{"compound": "Y3Ni7C2", "space_group": "P63/mmc", "method": "DFT-PBE", "formation enthalpy [eV/atom]": -0.26}